Simulation summary

crystal	system	functional	remark	result
4H-silicon carbide	Pt$_{\mathrm{i}}$ migration, path: the lowest for long-range travel within one plane, charge +2	DFT-HSE06	a rival form or path lies close; not checked against measurements	ΔV$_m$ (> 0 if the migration barrier rises under compression) -0.2 Å^3; dE_m/dε for in-plane biaxial strain, (001) plane (ε > 0 in tension) 90 meV/%; lower limit over orientations of the slope of hopping barrier versus tensile strain, uniaxial loading along [100] -14 meV/%; largest (most positive) strain coefficient of the migration energy among orientations, under uniaxial tension along [100] 135 meV/%
Si (silicon)	Ag$_{\mathrm{i}}$ migration, path: the lowest for long-range travel, charge +1	DFT-PBEsol	the same calculation in r2SCAN missed its lab check	ΔV$_m$ (> 0 if the migration barrier rises under compression) 3.6 Å^3; dE_m/dε for in-plane biaxial strain, (001) plane (ε > 0 in tension) -25 meV/%; lower limit over orientations of the slope of hopping barrier versus tensile strain, uniaxial loading along [110] -28 meV/%; largest (most positive) strain coefficient of the migration energy among orientations, under uniaxial tension along [110] 5 meV/%